formula  case  functional  remark  Si solution energy E<sub>sol</sub> (α-cristobalite as source, monoclinic HfO<sub>2</sub> as by-product) [eV per Si]
freestanding HfO<sub>2</sub> membrane with (101) faces and 6 cation layers, derived from the tetragonal P42/nmc polymorph  indexed on a 3.6 × 3.6 × 5.2 Å cell, with 2 H2O taken up on each face, doped with 1 Si for Hf per 45 Å² cell, dopants in the outermost cation layer at the face with the lower vacuum level before doping  r2SCAN+rVV10  not checked against measurements; includes the doped film's leaving its phase  0.077